First-principles data

Crystal & Symmetry & System & Method & Remark & Work function [eV] \\
\hline
ZnIn$_2$Se$_4$ & P3m1 & nanosheet, layer count 1 & r2SCAN+rVV10 & doubtful & 6.5 \\
CsCl-type SmTl & - & (110) slab, thickness t = 11.0 Å & DFT-PBEsol & - & 3.1 \\